rev-vdW-DF2 run on H-terminated Si(110) (one H per surface Si atom), band of the Si-H stretch of SiH bonded to three Si (12 modes per cell), A_cell = 1.3 nm² finished: intensity-weighted average harmonic wavenumber = 2065 cm^-1
r2SCAN+rVV10 run on α-cristobalite SiO2(101) with 4.9 single silanols per nm², gain peak (mostly the C-C stretch of CH3 bonded to C) in the infrared difference spectrum (after less before, reacting groups only, field normal to the surface, 20 cm-1 line width) of the step O-H* + Hf(NEtMe)4 → O-Hf(NEtMe)3* + HNEtMe, 1.6 nm² cell (remark: such values missed their lab check in r2SCAN+rVV10; the product may have lower forms) finished: harmonic frequency ω = 1039 cm^-1